Simulation summary

An O atom (bonded to 2 In and 1 Ga; 3.15 Å from the defect) at an O vacancy (charge 0; the missing O was bonded to 2 In and 1 Zn; nearest metals In at 1.8 Å, In at 1.9 Å, Zn at 2.0 Å, Ga at 3.0 Å and Zn at 3.4 Å) in a-InGaZnO4 obtained at a quenching rate of 3 K ps⁻¹ was studied in LAK on r2SCAN geometries (remark: such values missed their lab check; a learned potential made the glass), where its quadrupole coupling C_Q of ¹⁷O equals 4.59 MHz.